When charge-compensated wurtzite Al₀.₆₇Sc₀.₃₃N with 2.08% of the cation sites and 2.08% of the N sites vacant (fully relaxed, single Al₃₁Sc₁₆N₄₇ SQS) is calculated with LDA, the piezoelectrically stiffened longitudinal sound velocity along the c axis is 8.13 km/s. When wurtzite GaN co-doped with Ca (4.17% of cation sites) and Ti (4.17% of cation sites) (fully relaxed, single Ga₄₄Ca₂Ti₂N₄₈ SQS) is calculated with HSE (remark: not checked against measurements), the static k value perpendicular to the c-axis at fixed strain is 9.74 and the c-axis static dielectric constant, strain-clamped is 10.97. When an O vacancy with added F near the interface of amorphous SiO2 on amorphous InGaZnO4 (0.3 Å into the amorphous SiO2 from interface 1) is calculated with HISS (remark: one site in one model; a nearby site is lower; a lower state of another sort isn't counted; not checked against measurements), the passivation reaction energy referenced to F₂ molecules, with the Fermi level at mid-gap of amorphous InGaZnO₄ (negative = exothermic) is -4.28 eV and the passivation energy relative to HF less 1/2 H₂, EF at midgap of amorphous InGaZnO₄ (negative if exothermic) is -1.24 eV. We ran r2SCAN-D4//ωB97X-D3(BJ) on the gas-phase dissociative ionization e⁻ + GeCl2(NEt2) → GeCl2 + NEt2⁺ (rearranged) + 2 e⁻ (remark: not checked against measurements) and found that its thermochemical reaction threshold ΔE(0 K) is 6.48 eV.